Within rev-vdW-DF2, Br2Ni2OS (Pmm2) (at 1.5 GPa) is found to have a longest Br bond length in the first coordination shell of 2.409 Å and a relative volume variation of -4.111 %. CsPbBr3 (Amm2) (+2.4% uniaxial strain along [010]) was studied in DFT-PBEsol, where its longest Br bond length in the first coordination shell equals 3.025 Å and its mean ε_trans equals -0.344 %. Within PBE+D3(BJ), Br2Cl2Nb (Cm) (at 3 GPa) is found to have a longest Br bond length in the first coordination shell of 2.647 Å and a relative volume variation of -11.38 %. AgBrInP (P2/m) (at 1.5 GPa) was studied in DFT-PBEsol, where its longest Br bond length in the first coordination shell equals 3.080 Å and its relative volume variation equals -2.480 %. α-BrSe (+1.6% biaxial strain parallel to (010)) was studied in rev-vdW-DF2, where its longest Br bond length in the first coordination shell equals 2.464 Å and its (010) out-of-plane strain equals -0.723 %. BrHgPSr (Pmm2) (uniaxial [010] strain of -1%) was studied in PBE+D3(BJ), where its longest Br bond length in the first coordination shell equals 3.201 Å and its mean ε_trans equals -0.015 %. Within DFT-PBE, Ti2NBr (Pmm2) (-0.75% biaxial strain in the (001) plane) is found to have a longest Br bond length in the first coordination shell of 3.432 Å and a (001) out-of-plane strain of 0.455 %. Within rev-vdW-DF2, PbBr2 (Cmce) (-1% biaxial strain in the (001) plane) is found to have a longest Br bond length in the first coordination shell of 3.053 Å. Within PBE+D3(BJ), ordered RuCl0.5Br2.5 (Amm2) (uniaxial [100] strain of -0.5%) is found to have a longest Br bond length in the first coordination shell of 2.499 Å and a mean ε_trans of 0.119 %. demicheleite-(Br) (BiBrS) (Pnma) (uniaxial [001] strain of +1.2%) was studied in PBE+D3(BJ), where its longest Br bond length in the first coordination shell equals 3.048 Å and its mean ε_trans equals -0.345 %. Within DFT (r2SCAN), Br2H8N4Zn (C2/m) (-1% biaxial strain parallel to (001)) is found to have a longest Br bond length in the first coordination shell of 2.529 Å and a (001) out-of-plane strain of 0.501 %. Within DFT-PBEsol, AgBr2F3Na4 (Immm) (uniaxial [010] strain of -2%) is found to have a longest Br bond length in the first coordination shell of 3.054 Å and a mean ε_trans of 0.421 %. Pd3AlPb2Br2 (Imm2) was studied in rev-vdW-DF2, where its longest Br bond length in the first coordination shell equals 2.896 Å. Within DFT-PBEsol, BrCaCsI2 (Pmmm) (-1% biaxial strain parallel to (001)) is found to have a longest Br bond length in the first coordination shell of 2.746 Å and a (001) out-of-plane strain of 0.636 %. Within DFT-PBE, AsBi4BrO4 (C2/m) (uniaxial [100] strain of -2%) is found to have a longest Br bond length in the first coordination shell of 4.188 Å and a mean ε_trans of 0.421 %. alpha-BeBr2 (uniaxial [001] strain of -1.5%) was studied in PBE+D3(BJ), where its longest Br bond length in the first coordination shell equals 2.185 Å and its mean ε_trans equals 0.346 %. Cs2Ge2Br3I3 (Pmmm) (at 1 GPa) was studied in DFT-PBE, where its longest Br bond length in the first coordination shell equals 2.890 Å and its relative volume variation equals -4.375 %. Within rev-vdW-DF2, Br2MnO2Ti (Pmm2) (uniaxial [100] strain of -1%) is found to have a longest Br bond length in the first coordination shell of 2.595 Å and a mean ε_trans of 0.265 %. Within PBE+D3(BJ), BrClV (Cm) (uniaxial [100] strain of +0.5%) is found to have a longest Br bond length in the first coordination shell of 2.594 Å and a mean ε_trans of -0.102 %. Within DFT-PBEsol, ordered LiCl0.8Br0.2 (Immm) (-1.2% biaxial strain parallel to (010)) is found to have a longest Br bond length in the first coordination shell of 2.630 Å and a (010) out-of-plane strain of 0.816 %. Within PBE+D3(BJ), BiBrSe (Pnma) (uniaxial [100] strain of -1.6%) is found to have a longest Br bond length in the first coordination shell of 3.079 Å. ordered Ca3AsCl1.5Br1.5 (Pmmm) (-1.5% biaxial strain parallel to (001)) was studied in DFT-PBEsol, where its longest Br bond length in the first coordination shell equals 2.905 Å and its (001) out-of-plane strain equals 0.395 %. Br2F2Ti (Cmmm) (-2% biaxial strain parallel to (010)) was studied in PBE+D3(BJ), where its longest Br bond length in the first coordination shell equals 2.412 Å and its (010) out-of-plane strain equals 0.462 %. Br2Cu (C2/m) (+1.6% biaxial strain parallel to (001)) was studied in r2SCAN+D3(BJ), where its longest Br bond length in the first coordination shell equals 2.417 Å and its (001) out-of-plane strain equals -1.242 %.